Calculated properties

Crystal; System; Functional; Remark; Result
Ga2O3 in the amorphous phase; "Ga atom (bonded to 5 O; 2.28 Å from the defect) at interstitial H (charge -1; as H on metal; nearest metals Ga at 1.6 Å, Ga at 2.3 Å, Ga at 2.6 Å, Ga at 2.7 Å and Ga at 3.1 Å)"; HSE06 on r²SCAN geometries; "such values missed their lab check; a learned potential made the glass; usually not the lowest form at this charge; includes a lasting rearrangement of the glass"; C_Q (e²qQ/h) of ⁷¹Ga -16.6 MHz
low-density a-InGaZnO4 model with ρ = 5.53 g·cm⁻³; "Ga atom (bonded to 4 O; 3.02 Å from the defect) at interstitial H (charge +1; as a hydroxyl; nearest metals In at 2.5 Å, Zn at 2.6 Å, In at 2.6 Å, Zn at 2.7 Å and Ga at 2.9 Å)"; r²SCAN; "such values missed their lab check; a learned potential made the glass; includes a lasting rearrangement of the glass"; "C_Q (e²qQ/h) of ⁷¹Ga 19.6 MHz; quadrupolar asymmetry parameter ηQ 0.63"
amorphous In-Ga-O with In:Ga = 1:1; "Ga atom (bonded to 4 O; 3.12 Å from the defect) at an O vacancy holding two H (charge 0; as two H on metals; the missing O was bonded to 2 In and 1 Ga; nearest metals Ga at 1.9 Å, In at 2.1 Å, In at 2.2 Å, Ga at 3.6 Å and In at 3.7 Å)"; HSE06 on r²SCAN geometries; "such values missed their lab check; a learned potential made the glass"; C_Q (e²qQ/h) of ⁷¹Ga -6.1 MHz
amorphous In-Ga-O with In:Ga = 3:1; "Ga atom (neighbours O at 1.86, 1.92, 1.94, 1.98 and 2.04 Å; nearest metal In at 3.07 Å; 2.44 Å from the defect) at interstitial H (charge +1; as a hydroxyl; nearest metals Ga at 2.4 Å, In at 2.5 Å, Ga at 2.5 Å, In at 2.5 Å and In at 2.6 Å)"; r²SCAN; "such values missed their lab check; a learned potential made the glass; the structure isn't a minimum in HSE06"; "C_Q (e²qQ/h) of ⁷¹Ga 20.1 MHz; quadrupolar asymmetry parameter ηQ 0.82"
In-Ga-Zn oxide (amorphous, 2:2:1 metal atomic ratio); "Ga atom (bonded to 4 O; 3.59 Å from the defect) at interstitial H (charge +1; as a hydroxyl; nearest metals Ga at 2.3 Å, Zn at 2.5 Å, Zn at 2.9 Å, In at 3.0 Å and In at 3.1 Å)"; r²SCAN; "such values missed their lab check; a learned potential made the glass"; "C_Q (e²qQ/h) of ⁷¹Ga 14.8 MHz; quadrupolar asymmetry parameter ηQ 0.60"
amorphous In-Ga-O with In:Ga = 1:5; "Ga atom (bonded to 4 O; 3.88 Å from the defect) at an O vacancy holding one H (charge -1; as H on metal; the missing O was bonded to 1 In and 2 Ga; nearest metals Ga at 1.9 Å, In at 2.0 Å, Ga at 2.4 Å, Ga at 3.4 Å and Ga at 3.6 Å)"; r²SCAN; "such values missed their lab check; a learned potential made the glass; metals trap two of the electrons, and in HSE06 such forms are almost never as stable as charge +1"; "C_Q (e²qQ/h) of ⁷¹Ga 25.9 MHz; quadrupolar asymmetry parameter ηQ 0.65"
In-Ga-Zn oxide (amorphous, 2:1:1 metal atomic ratio); Ga atom (bonded to 4 O at 1.86 to 1.91 Å), defect-free, quenched sample 2; r²SCAN; "such values missed their lab check; a learned potential made the glass"; "C_Q (e²qQ/h) of ⁷¹Ga 21.1 MHz; quadrupolar asymmetry parameter ηQ 0.31"
In-Ga-Zn oxide (amorphous, 1:4:1 metal atomic ratio); Ga atom (bonded to 5 O at 1.86 to 2.28 Å), defect-free, quenched sample 1; r²SCAN; "such values missed their lab check; a learned potential made the glass"; "C_Q (e²qQ/h) of ⁷¹Ga -9.7 MHz; quadrupolar asymmetry parameter ηQ 0.16"